Compound; Space group; Case; Functional; Remark; Substitution energy [eV]
TiCu2Al; Fm-3m; Mn substituting for Al, 1 in 8; DFT-PBEsol; -; 1.51
HfAs; R3m; Zr substituting for Hf (site 2 of 2), 1 in 14; rev-vdW-DF2; doubtful: it includes the strain energy of another functional's geometry; -0.39
ordered Ge2.5Si1.5C3; No. 8; Bi_{Ge} (site 4 of 5), 1 out of 15; DFT-HSE06; doubtful: it includes the strain energy of another functional's geometry; 3.67
HfZr2PtTe8; P3m1; Bi substituting for Te (site 3 of 8), 1 in 32; r2SCAN+D3(BJ); -; 1.67
AgZn2GaSe4 (silver zinc gallium selenide); No. 6; Cd_{Ga}, 1 out of 4; DFT-r2SCAN; -; 0.12
CuSiO3; No. 51; P_{O} (2-fold site), 1 out of 18; r2SCAN+rVV10; not the ground state; 5.61
Cs2TaSBr5; No. 107; I_{Br} (site 2 of 2), 1 out of 20; optB88-vdW; doubtful: it includes the strain energy of another functional's geometry; 0.61
Pd2BiO4; P-1; In substituting for Bi, 1 in 4; SevenNet-l3i5 (machine-learned potential); -; -0.04
Rb2VCl5Br; No. 107; In_{V}, 1 out of 4; DFT-PBEsol; -; 1.03
2H delafossite YCuO2; -; Br_{O}, 1 out of 16; DFT-r2SCAN; -; 4.09
Sr2RhPtN (strontium rhodium platinum nitride); No. 123; C_{N}, 1 out of 6; DFT-r2SCAN; -; 1.76
Ta6VRu; I4/mmm; Ag substituting for Ru, 1 in 4; PET-OMat-S (machine-learned potential); -; 2.59
Tl2PdCl3Br; No. 38; Te_{Br}, 1 out of 4; mBEEF; doubtful: it includes the strain energy of another functional's geometry; 1.86
orthorhombic LaTiO3; -; Br_{O} (4-fold site), 1 out of 24; DFT-r2SCAN; -; 6.90
TaAlB (tantalum aluminum boride); No. 15; C_{B}, 1 out of 10; MACE-MPA-0 (machine-learned potential); -; 1.67
CdHgZn2Se4 (cadmium mercury zinc selenide); No. 25; In_{Hg}, 1 out of 4; DFT-r2SCAN; -; -0.03
ScPt2Si2 (scandium platinum silicide); No. 129; Sb_{Si} (4-fold site), 1 out of 16; r2SCAN+rVV10; -; 1.56
Sr2GeO4; No. 14; P_{O} (site 1 of 4), 1 out of 16; DFT-r2SCAN; -; 5.76
L10 CoPt; -; Mn_{Pt}, 1 out of 16; PET-OMat-S (machine-learned potential); -; 0.10
beta-ZrSi; No. 63; Zn_{Si}, 1 out of 12; DFT (LDA); doubtful: it includes the strain energy of another functional's geometry; 0.98
Ti5Al2C3 MAX phase; -; Mg_{Al}, 1 out of 8; DFT-PBEsol; -; 1.16
V2PdCu intermetallic; No. 123; Ag_{Cu}, 1 out of 8; PET-OMAD-S (machine-learned potential); -; 0.88
V2Te (vanadium telluride); No. 129; Se_{Te}, 1 out of 8; r2SCAN+D3(BJ); -; -0.92
MoP2 (molybdenum phosphide); No. 36; Ru_{Mo}, 1 out of 12; DFT-r2SCAN; -; 0.78